Simulation summary

| Formula | System | Method | Length of the shortest adsorbate-to-surface In-Ir bond [Å] |
|---|---|---|---|
| In(CH3)3 adsorbate on the bare Ir(111) surface | coverage 0.98 per nm², reacted: split into InCH3 (on Ir) and 2 × CH3 (on Ir), 2 In-C bonds opened | vdW-DF2 | 2.73 |